Simulation summary

With DFT (PBEsol), we obtain for a Mo$_{Mn}$ (q = 0) center in Ir$_2$MnMo (P4/mmm, #123) (32-atom cell, μ$_i$ = μ$_i$(pure element)) an energy of formation of 0.2 eV.

Calculations on a H$_{i}$ (q = 0) center in iridium monoboride (IrB) (P6$_3$/mmc, #194) (Ir-rich environment, 32 atoms per supercell) with r2SCAN meta-GGA yield an energy of formation of 2.3 eV.

Calculations on an As$_{i}$ (q = 0) center in Rb$_2$As$_3$ (Fmmm, #69) (As-rich environment, 30 atoms per supercell) with HSE06 hybrid DFT (remark: doubtful: it includes the strain energy of another functional's geometry) yield an energy of formation of 1.4 eV.

With MS-B86bl, we obtain for a neutral Yb vacancy in YbCd2Sb2 (P-3m1) (30-atom cell, from the pure elements) (remark: doubtful: it includes the strain energy of another functional's geometry) an energy of formation of 3.0 eV.

With r2SCAN meta-GGA, we obtain for a neutral Tl vacancy (3-fold site) in Tl2CuAsO4 (P21) (32-atom cell, from the pure elements) (remark: doubtful: it includes the strain energy of another functional's geometry) an energy of formation of 2.0 eV.

Calculations on a neutral Pd-on-Bi antisite in SrPd4Bi2 (I4/mcm) (28-atom cell, from the pure elements) with HSE06 hybrid DFT (remark: doubtful: it includes the strain energy of another functional's geometry) yield an energy of formation of 1.1 eV.

Calculations on a V$_{Te}$ (q = 0) center in GaAg$_3$Te$_4$ (I$\bar{4}$2m, #121) (32-atom cell, μ$_i$ = μ$_i$(pure element)) with SevenNet-l3i5 (machine-learned potential) yield an energy of formation of 0.3 eV.

With HSE06 hybrid DFT, we obtain for a V$_{B}$ (q = 0) center (site 3 of 3) in Sr$_2$H$_3$B$_5$O$_{11}$ (C2, #5) (42-atom cell, μ$_i$ = μ$_i$(pure element)) an energy of formation of 9.2 eV.

Calculations on a neutral S vacancy in Cu3NbS3Se (R3m) (32-atom cell, from the pure elements) with DFT (PBEsol) yield an energy of formation of 4.0 eV.

With DFT-LDA, we obtain for a V$_{Al}$ (q = 0) center (site 4 of 5) in Al$_5$InN$_5$As (P3m1, #156) (36-atom cell, μ$_i$ = μ$_i$(pure element)) (remark: doubtful: it includes the strain energy of another functional's geometry) an energy of formation of 3.7 eV.

Calculations on a V$_{Cu}$ (q = 0) center in CuRuSrO$_5$ (C2/c, #15) (32-atom cell, μ$_i$ = μ$_i$(pure element)) with r2SCAN meta-GGA yield an energy of formation of 2.2 eV.

With DFT-LDA, we obtain for a V$_{Ga}$ (q = 0) center (site 2 of 3) in ordered In$_{0.25}$Ga$_{0.75}$As (P3m1, #156) (32-atom cell, μ$_i$ = μ$_i$(pure element)) (remark: doubtful) an energy of formation of 3.1 eV.

With vdW-DF-cx, we obtain for a neutral O vacancy (next to 1 Si and 3 Zn) in MgZn3Si2O8 (Imm2) (28-atom cell, from the pure elements) (remark: doubtful: it includes the strain energy of another functional's geometry) an energy of formation of 4.7 eV.

Calculations on a V$_{Se}$ (q = 0) center (site 2 of 2) in ScYSe$_2$ (R3m, #160) (28-atom cell, μ$_i$ = μ$_i$(pure element)) with PET-MAD-S 1.6 (machine-learned potential) yield an energy of formation of 5.0 eV.

Calculations on a Sb$_{i}$ (q = 0) center in RbSbS$_2$ (P$\bar{1}$, #2) (32-atom cell, μ$_i$ = μ$_i$(pure element)) with HSE06 hybrid DFT (remark: doubtful: it includes the strain energy of another functional's geometry) yield an energy of formation of 2.3 eV.

With MS1, we obtain for an Al$_{P}$ (q = 0) center in Al$_2$Zr$_6$P (P31m, #157) (54-atom cell, μ$_i$ = μ$_i$(pure element)) (remark: doubtful: it includes the strain energy of another functional's geometry) an energy of formation of 3.2 eV.

With r2SCAN meta-GGA, we obtain for a S$_{Ge}$ (q = 0) center in RhAgGeS$_4$ (Imma, #74) (28-atom cell, μ$_i$ = μ$_i$(pure element)) an energy of formation of 2.9 eV.

Calculations on a V$_{Se}$ (q = 0) center (next to 6 Zr) in TiZrCSe (P$\bar{6}$m2, #187) (32-atom cell, μ$_i$ = μ$_i$(pure element)) with HSE06 hybrid DFT (remark: doubtful: it includes the strain energy of another functional's geometry) yield an energy of formation of 3.8 eV.

With r2SCAN meta-GGA, we obtain for a V$_{P}$ (q = 0) center (site 3 of 3) in ordered InP$_{0.375}$Sb$_{0.625}$ (R3m, #160) (48-atom cell, μ$_i$ = μ$_i$(pure element)) (remark: doubtful) an energy of formation of 2.6 eV.

With DFT (PBEsol), we obtain for a neutral Si-on-Au antisite in LaYAuSi3 (Fmmm) (24-atom cell, from the pure elements) (remark: doubtful) an energy of formation of 1.1 eV.

Calculations on a V$_{Ir}$ (q = 0) center (next to 8 Al and 2 Cu) in Al$_8$CuPtIr$_2$ (P422, #89) (24-atom cell, μ$_i$ = μ$_i$(pure element)) with SCAN (remark: doubtful: it includes the strain energy of another functional's geometry) yield an energy of formation of 3.3 eV.

Calculations on a V$_{Mg}$ (q = 0) center (site 2 of 3) in BiRh$_6$Mg$_5$ (C2/m, #12) (36-atom cell, μ$_i$ = μ$_i$(pure element)) with DFT (PBEsol) yield an energy of formation of 3.8 eV.

Calculations on a V$_{S}$ (q = 0) center (site 1 of 3) in a sheet of ordered PtS$_{1.5}$Se$_{0.5}$ (36-atom cell, μ$_i$ = μ$_i$(pure element)) with optPBE-vdW (remark: doubtful: it includes the strain energy of another functional's geometry) yield an energy of formation of 1.8 eV.

With PET-MAD-S 1.6 (machine-learned potential), we obtain for a V$_{Si}$ (q = 0) center (site 1 of 7) in Sn$_2$Ge$_3$Si$_7$ (Pm, #6) (24-atom cell, μ$_i$ = μ$_i$(pure element)) an energy of formation of 2.2 eV.

With DFT (PBEsol), we obtain for a N$_{C}$ (q = 0) center (site 1 of 2) in AlNb$_3$C$_2$N$_2$ (P3m1, #156) (32-atom cell, μ$_i$ = μ$_i$(pure element)) an energy of formation of -2.1 eV.

Calculations on a La$_{Au}$ (q = 0) center in In$_5$AuLa (P4/mmm, #123) (28-atom cell, μ$_i$ = μ$_i$(pure element)) with r2SCAN+SOC (remark: doubtful: it includes the strain energy of another functional's geometry) yield an energy of formation of 2.7 eV.

Calculations on a neutral Ru interstitial in Ru5Al6 (C2/m) (33-atom cell, Al-rich) with r2SCAN+D3(BJ)-ATM yield an energy of formation of -0.1 eV.

With DFT (PBEsol), we obtain for a Ga$_{i}$ (q = 0) center in GaIn$_5$P$_3$As$_3$ (Pm, #6) (24-atom cell, μ$_i$ = μ$_i$(pure element)) an energy of formation of 2.0 eV.

With HSE06 hybrid DFT, we obtain for a B$_{Ru}$ (q = 0) center in CoRuLaB$_2$ (I$\bar{4}$m2, #119) (25-atom cell, μ$_i$ = μ$_i$(pure element)) (remark: doubtful: it includes the strain energy of another functional's geometry) an energy of formation of 3.3 eV.

With r2SCAN meta-GGA, we obtain for a Se$_{S}$ (q = 0) center (site 1 of 2) in Ge$_5$S$_2$Se$_2$Te (R3m, #160) (40-atom cell, μ$_i$ = μ$_i$(pure element)) an energy of formation of 0.0 eV.

Calculations on a Vac$_{Ni}$ (q = 0) center (site 2 of 4) in Ni$_9$V$_2$Ge (P4/mmm, #123) (48-atom cell, μ$_i$ = μ$_i$(pure element)) with DFT (PBEsol) yield an energy of formation of 2.1 eV.

Calculations on a B$_{i}$ (q = 0) center in InZn$_2$Sr (R3m, #160) (32-atom cell, μ$_i$ = μ$_i$(pure element)) with r2SCAN meta-GGA yield an energy of formation of 1.8 eV.